formula  system  method  remark  areal density of Zr(film)–Ir(electrode) contacts [per nm²]  shortest Zr(film)–Ir(electrode) distance [Å]  average contact length d<sub>avg</sub> from zirconium in the film to iridium in the electrode [Å]
a shorted capacitor of tetragonal (P4mm) PbZr0.5Ti0.5O3 (001) between Ir(001) electrodes  16 cation planes thick, ending in (Zr,Ti)O2 below and PbO above, ordered alloy, fcc Ir strained to fit the film, abrupt single-domain model, polarized away from the top interface, at the interface that the polarization points toward  r2SCAN+rVV10  not checked against measurements  12.6  2.83  2.86